Simulation summary

crystal  space group  case  method  remark  frequency below which phonons contribute 50% of κ$_{L}$ [THz]  mean free path below which phonons carry 50% of the heat [nm]
C  Fd-3m  interstitial Si, neutral, 2 unpaired electrons, 1e20 defects/cm³, 300 K, relaxation-time approximation  HSE06 (partly with r2SCAN force constants) + T-matrix and Boltzmann transport  the same calculation in r2SCAN missed its lab check; leaves out scattering by the defect's spin or reorientation; from a small supercell, whose images affect the defect strongly  4.7  2500
zinc-blende carborundum  -  iron dopant on a carbon site, defect charge +2, 2S = 2, off-center Fe (vacancy-interstitial-like geometry), n$_{def}$ = 1×10²⁰ cm⁻³, BTE-RTA at 300 K, phonon-carrier scattering not included  r2SCAN + T-matrix and Boltzmann transport  this method missed its lab check on dopants that give free carriers; the defect's scattering is probably a little low; leaves out scattering by the defect's spin or reorientation; may not be converged in the phonon mesh  1.9  4400
diamond cubic elemental silicon  No. 227  interstitial vanadium, charge state +2, 3 unpaired electrons, free-carrier scattering neglected, defect concentration 1 × 10²⁰ cm⁻³, T = 300 K, RTA  PBEsol (partly with r2SCAN force constants) + T-matrix and Boltzmann transport  the same calculation in r2SCAN missed its lab check on dopants that give free carriers; leaves out scattering by the defect's spin or reorientation  1.7  1200
zinc-blende GaP  F-43m  Sn on Ga's site, charge +1, no free-carrier scattering, 1e20 defects/cm³, 300 K, relaxation-time approximation  HSE06 (partly with r2SCAN force constants) + T-matrix and Boltzmann transport  the same calculation in r2SCAN missed its lab check on dopants that give free carriers; the defect's scattering is probably a little low  1.8  660
wurtzite gallium mononitride  No. 186  iron dopant on a gallium site, neutral charge state, spin moment 5 μ$_{B}$, defect density 1×10²⁰ cm⁻³, within the RTA at 300 K  PBEsol (partly with r2SCAN force constants) + T-matrix and Boltzmann transport  the same calculation in r2SCAN missed its lab check; leaves out scattering by the defect's spin or reorientation  3.0  390
zinc-blende GeSi  -  magnesium dopant on a germanium site, ordered model, q = -2, n$_{def}$ = 1×10²⁰ cm⁻³, T = 300 K, BTE-RTA without phonon-carrier scattering  r2SCAN + T-matrix and Boltzmann transport  this method missed its lab check on dopants that give free carriers; the change in the bonds probably reaches beyond the atoms calculated; the real, disordered material conducts heat much less well  1.6  600
ZB gallium monoarsenide  -  phosphorus dopant on an arsenic site, uncharged defects at 1E20/cm3, 300 K, relaxation-time approx.  r2SCAN + T-matrix and Boltzmann transport  this method missed its lab check  1.7  210
germanium-I  -  substitutional tantalum dopant, charge state -1, 2 unpaired electrons, free-carrier scattering neglected, defect concentration 1 × 10²⁰ cm⁻³, T = 300 K, RTA  PBEsol (partly with r2SCAN force constants) + T-matrix and Boltzmann transport  the same calculation in r2SCAN missed its lab check on dopants that give free carriers; leaves out scattering by the defect's spin or reorientation; from a small supercell, whose images affect the defect strongly; the host's gap nearly or wholly closes in this functional; sensitive to a small gap between the defect's levels  0.89  720
alpha-Al2O3  R-3c  Ru on Al's site, charge -1, no free-carrier scattering, 1e20 defects/cm³, 300 K, relaxation-time approximation  PBEsol (partly with r2SCAN force constants) + T-matrix and Boltzmann transport  the same calculation in r2SCAN missed its lab check on dopants that give free carriers; the defect's scattering is probably a little low  3.9  43
bixbyite diindium trioxide  No. 206  beryllium dopant on an indium site, C2-symmetric In site, charge -1, Be relaxed off the site, no free-carrier scattering, 1e20 defects/cm³, 300 K, relaxation-time approximation  PBEsol (partly with r2SCAN force constants) + T-matrix and Boltzmann transport  the same calculation in r2SCAN missed its lab check on dopants that give free carriers; the defect's scattering is probably a little low  1.3  120
wurtzite aluminium nitride  No. 186  cobalt dopant on an aluminum site, neutral charge state, spin moment 4 μ$_{B}$, defect density 1×10²⁰ cm⁻³, within the RTA at 300 K  HSE06 (partly with r2SCAN force constants) + T-matrix and Boltzmann transport  the same calculation in r2SCAN missed its lab check; leaves out scattering by the defect's spin or reorientation  3.3  450
cubic boron monoarsenide  -  hydrogen dopant on an arsenic site, charge state -1, 1 unpaired electron, off-center H, free-carrier scattering neglected, defect concentration 1×10²⁰ cm⁻³, T = 300 K, RTA  r2SCAN + T-matrix and Boltzmann transport  this method missed its lab check on dopants that give free carriers; leaves out scattering by the defect's spin or reorientation  2.0  450
BN  F-43m  interstitial Si, neutral, 1e20 defects/cm³, 300 K, relaxation-time approximation  PBEsol (partly with r2SCAN force constants) + T-matrix and Boltzmann transport  the same calculation in r2SCAN missed its lab check; from a small supercell, whose images affect the defect strongly  9.1  78